DFT results

Ni1 Ti1 Zr2 [P4/mmm] was studied in DFT (PBEsol), where its Debye temperature (elastic) equals 323.0 K. Within DFT (PBEsol), Ba1 Hf1 O6 Pb2 [P4mm] is found to have a formation enthalpy of -2.14 eV/atom.